Formula & Symmetry & Case & Functional & Result \\
\hline
Sr$_{2}$AuCu & R3m & - & DFT-HSE06 & density of states N(E) averaged over approximately E$_{F}$ ± 0.2 eV 0.443 states/eV per atom \\
Zr2AuAg & Pmm2 & on the lattice of Zr2AuZn & vdW-DF-cx & density of states N(E) averaged over approximately E$_{F}$ ± 0.2 eV 1.076 states/eV per atom; average v$_{F}$ 3.175 10⁵ m/s \\
HfNi$_{4}$Au & F$\bar{4}$3m & - & DFT-r2SCAN & density of states N(E) averaged over approximately E$_{F}$ ± 0.2 eV 0.597 states/eV per atom; ħω_p (directional average) 3.645 eV; orientation-averaged ρλ product 12.54 10⁻¹⁶ Ω m² \\
InGa$_{3}$BBi$_{5}$ & R3m & constrained to the InGa$_{3}$BSb$_{5}$ lattice & HSE03 & density of states N(E) averaged over approximately E$_{F}$ ± 0.2 eV 0.075 states/eV per atom \\
BaHgGa$_{2}$Al & I$\bar{4}$m2 & - & DFT-HSE06 & density of states N(E) averaged over approximately E$_{F}$ ± 0.2 eV 0.252 states/eV per atom; G$_{VRH}$ 36.69 GPa; isotropic Young's modulus in the Voigt–Reuss–Hill (VRH) scheme 88.76 GPa; elastic stiffness c11 92.05 GPa; elastic stiffness c12 20.43 GPa; elastic stiffness c13 34.51 GPa \\
NbAuLi & Cmme & - & optB88-vdW & density of states N(E) averaged over approximately E$_{F}$ ± 0.2 eV 0.469 states/eV per atom \\
ZrAuZn2 & Fm-3m & on the lattice of TiAuZn2 & DFT-HSE06 & density of states N(E) averaged over approximately E$_{F}$ ± 0.2 eV 0.379 states/eV per atom; average v$_{F}$ 5.914 10⁵ m/s \\
Y$_{2}$Sc$_{2}$Si$_{2}$N & I4/mmm & - & AM05 & density of states N(E) averaged over approximately E$_{F}$ ± 0.2 eV 0.787 states/eV per atom \\